K2SnBr3I3 (Fmm2) / PET-MAD-S 1.6 (machine-learned potential) / lowest Γ-point phonon frequency excluding acoustic modes (imaginary reported as negative) -39.01 1/cm
B2 AlCo (Pm-3m, No. 221), under uniaxial strain of +1% in the [111] direction / PBE / lowest Γ-point phonon frequency excluding acoustic modes (imaginary reported as negative) 312.7 1/cm
monoclinic CGe8Si3 (Pm, No. 6) / PET-OMat-S (machine-learned potential) / lowest Γ-point phonon frequency excluding acoustic modes (imaginary reported as negative) 52.99 1/cm
cubic RuSi2 (Fm-3m, No. 225), in the NiSi2 lattice / MACE-MPA-0 (machine-learned potential) / lowest Γ-point phonon frequency excluding acoustic modes (imaginary reported as negative) 332.6 1/cm
tetragonal As3Mn4Na4P (P4mm, No. 99) / SevenNet-l3i5 (machine-learned potential) (remark: doubtful: it relaxed to a cell whose proportions differ from the given one's by over 8%) / lowest Γ-point phonon frequency excluding acoustic modes (imaginary reported as negative) 31.23 1/cm
tetragonal Si11Sn (P-4m2, No. 115), biaxially strained by +3% in the (001) plane, cell otherwise fixed / GFN1-xTB (tight binding) / lowest Γ-point phonon frequency excluding acoustic modes (imaginary reported as negative) 57.70 1/cm
tetragonal Ba2O6SnZr (P4/mmm, No. 123) / PBEsol / lowest Γ-point phonon frequency excluding acoustic modes (imaginary reported as negative) 87.22 1/cm
cuprite Cu2O, biaxially strained by +2.4% in the (110) plane, cell otherwise fixed / PBE / lowest Γ-point phonon frequency excluding acoustic modes (imaginary reported as negative) 70.77 1/cm
GaAl5N3As3 (P3m1) / PBEsol / lowest Γ-point phonon frequency excluding acoustic modes (imaginary reported as negative) 42.81 1/cm
trigonal InN3Sc2 (P-3m1, No. 164), under an applied pressure of 3 GPa / PBE / lowest Γ-point phonon frequency excluding acoustic modes (imaginary reported as negative) 117.7 1/cm
rhombohedral Al2NP (R3m, No. 160) / PET-OMat-S+D3(BJ) (machine-learned potential) / lowest Γ-point phonon frequency excluding acoustic modes (imaginary reported as negative) 162.9 1/cm
tetragonal CNNbZr (P4/mmm, No. 123), under uniaxial strain of -0.5% in the [001] direction / r²SCAN / lowest Γ-point phonon frequency excluding acoustic modes (imaginary reported as negative) 197.4 1/cm
tetragonal CdGeTe4Tl2 (I-42m, No. 121) / PET-MAD-S 1.6 (machine-learned potential) / lowest Γ-point phonon frequency excluding acoustic modes (imaginary reported as negative) 21.41 1/cm
hexagonal AlIn2O6Sc (P-6m2, No. 187) / SevenNet-0 (machine-learned potential) / lowest Γ-point phonon frequency excluding acoustic modes (imaginary reported as negative) 77.93 1/cm
trigonal GaIn2Sb3 (P3m1, No. 156) / PBE+D3 / lowest Γ-point phonon frequency excluding acoustic modes (imaginary reported as negative) 31.02 1/cm
CsIF2 (R-3m) / SevenNet-0 (machine-learned potential) / lowest Γ-point phonon frequency excluding acoustic modes (imaginary reported as negative) 51.65 1/cm
trigonal ClI2Na3 (P-3m1, No. 164), biaxially strained by +3% in the (0001) plane, cell otherwise fixed / PBE / lowest Γ-point phonon frequency excluding acoustic modes (imaginary reported as negative) 38.85 1/cm / mean electronic dielectric constant ε_∞ 3.027
tetragonal Cl2F4K2W (P4/mmm, No. 123) / MACE-MPA-0 (machine-learned potential) / lowest Γ-point phonon frequency excluding acoustic modes (imaginary reported as negative) 11.07 1/cm
tetragonal CrO4Sr (I41/amd, No. 141) / RPBE / lowest Γ-point phonon frequency excluding acoustic modes (imaginary reported as negative) 79.16 1/cm
trigonal Hg6S2SeTe3 (P31m, No. 157), in the Cd6SeS2Te3 lattice / PBEsol / lowest Γ-point phonon frequency excluding acoustic modes (imaginary reported as negative) 13.41 1/cm
monoclinic H2KNaS2 (Pm, No. 6), (001)-plane biaxial strain: -1% / PBE / lowest Γ-point phonon frequency excluding acoustic modes (imaginary reported as negative) 44.41 1/cm / mean electronic dielectric constant ε_∞ 2.984 / polarization-averaged long-wavelength refractive index 1.727
monoclinic CN4Ti5 (C2/m, No. 12) / GFN1-xTB (tight binding) / lowest Γ-point phonon frequency excluding acoustic modes (imaginary reported as negative) 139.5 1/cm
AgCu2Sn (Pm) / PET-MAD-S 1.6 (machine-learned potential) / lowest Γ-point phonon frequency excluding acoustic modes (imaginary reported as negative) 59.54 1/cm
tetragonal CHfNNb (P4/mmm, No. 123) / rev-vdW-DF2 / lowest Γ-point phonon frequency excluding acoustic modes (imaginary reported as negative) 174.7 1/cm